DFT results

## Co1 Se2 Ti3 Zr3 (P-62m, #189)
PBEsol results
mean atomic volume: 17 Å^3/atom

## ZrTe2 (C2/m), (010) surface, 5.8 Å film
r2SCAN results
surface energy γ: 0.9 J/m²

## Ru5 Sn1 Ti4 (P4/mmm, #123)
PET-OMat-S (machine-learned potential) results
stiffness matrix element C44: 88.56 GPa
ν (Hill average): 0.285
polycrystalline P-wave velocity: 6.106 km/s
transverse wave speed cT in a polycrystalline solid: 3.350 km/s
Debye temperature ΘD from the average sound velocity: 450.4 K

## Ag2 Pt1 Y1 (I4/mmm, #139), (100) surface, 6.0 Å thin film
r2SCAN+SOC results
workfunction: 4.0 eV

## GdVO4 (I41/amd), W substituting for V, 25% W
r2SCAN+SOC results
remark: doubtful
total magnetic moment per cell: 27.29 Bohr magnetons
largest single-site spin moment (m_max): 6.698 Bohr magnetons
maximum on-site orbital magnetic moment (absolute value): 0.114 Bohr magnetons

## S6 Se2 Sn3 Ta1 (Pm, #6), 2D sheet, layer count 1
optB86b-vdW results
remark: doubtful: it includes the strain energy of another functional's geometry
formation enthalpy: -0.5 eV/atom

## LuAlSi (Cmcm)
r2SCAN results
average DOS within approximately ±0.2 eV of the Fermi level: 0.262 states/eV per atom

## Co1 La6 Zn2 (P-62m, #189), Cu_Zn, substitution level 1/6
r2SCAN results
unit-cell parameter a: 8.752 Å
unit cell dimension c: 3.811 Å
average of the 11 shortest interatomic distances from the doping site: 3.394 Å
relative variation of the volume per atom: -0.865 %